{"formula": "monoclinic hafnium oxide", "case": "Ta_i, spin-polarized, total moment 0 μB at charge state +5 and 1 μB at charge state +4", "xc": "hybrid DFT (HSE06)", "remark": "the same atoms are lower as another defect; an unsure charge correction; the host also self-traps holes; such barriers missed their lab check, and real ones can be far lower", "classical barrier for hole capture at charge state +4 (configuration-coordinate diagram) [eV]": 0.48, "Eb (Marcus), hole capture, q = +4 [eV]": 0.43}
{"formula": "beta-silicon nitride", "sg": "P6_3/m", "case": "Hf_Si, spin-polarized, total moment 0 μB at charge state 0 and 1 μB at charge state -1", "xc": "DFT (r2SCAN)", "remark": "such barriers missed their lab check, and real ones can be far lower", "ΔEb for electron capture, q = 0 (classical, from potential energy curves along the configuration coordinate) [eV]": 0.00, "Marcus-theory energy barrier to electron capture, initial charge 0 [eV]": 0.00, "classical barrier for hole capture at charge state -1 (configuration-coordinate diagram) [eV]": 1.95, "Eb (Marcus), hole capture, q = -1 [eV]": 2.40}